Calculated properties

1. antiferrodistortive STO, neutral oxygen vacancy (6-fold site), simulation box of 40 atoms: DFT-PBEsol mean outward shift of the defect site's first shell of neighbours 0.140 Å, largest shift of a host atom 0.160 Å